{"compound": "calcite-type ScBO3", "method": "r²SCAN", "CBM effective mass [mₑ]": 1.46}